First-principles data

the reaction CH3C* → CH3* + C* on Si-terminated IrSi(011) (axes b < a < c) / rev-vdW-DF2 (remark: not checked against measurements) / reaction energy at infinite separation of the adsorbed species 0.51 eV
gas-phase dissociative ionization e⁻ + RhMeCl → RhMe⁺ + Cl + 2 e⁻ / r2SCAN-D4//ωB97X-D3(BJ) (remark: not checked against measurements) / thermochemical threshold at 0 K 11.45 eV
charge-compensated Ba-doped tetragonal ZrO₂ (P42/nmc) with Ba on 6.25% of cation sites and vacancies on 3.12% of O sites, in-plane lattice fixed to the polar phase's (001) plane at -2% biaxial strain, most stable orientation of this phase, one Zr₃₀Ba₂O₆₂ special quasirandom structure / HSE06 on r2SCAN+rVV10 geometries (remark: not checked against measurements; the tetragonal cell is distorted, and is tetragonal only on average) / calculated electronic band gap (counting any defect levels) 5.33 eV
IrAl (CsCl prototype), Σ3 (112)[11̄0] symmetric tilt GB, F interstitial, lowest-energy interstitial site, one solute atom per 0.88 nm² / r²SCAN (remark: not checked against measurements) / ΔE_seg (bulk interstitial reference in IrAl, negative = segregation favored) -2.43 eV